Simulation summary

Calculations on gaseous CHBrI⁺ (singlet, cation of: bromoiodomethyl radical) with ωB97X-D3(BJ) yield an ω_harm (mode 1 of 6, numbered by increasing wavenumber) of 182 cm^-1, an ω_harm (mode 2 of 6, numbered by increasing wavenumber) of 633 cm^-1, an ω_harm (mode 3 of 6, numbered by increasing wavenumber) of 804 cm^-1, an ω_harm (mode 4 of 6, numbered by increasing wavenumber) of 902 cm^-1, an ω_harm (mode 5 of 6, numbered by increasing wavenumber) of 1257 cm^-1 and an ω_harm (mode 6 of 6, numbered by increasing wavenumber) of 3193 cm^-1. Calculations on Ti-doped wurtzite Al0.75Sc0.25N with Ti on 18.8% of cation sites and charge-compensating vacancies on 6.25% of cation sites (stress-free, one quasi-random Al24Sc12Ti9N48 cell) with r2SCAN+rVV10 (remark: not checked against measurements) yield a unit-cell edge length a of 3.327 angstrom and a c-axis lattice parameter of 4.713 angstrom.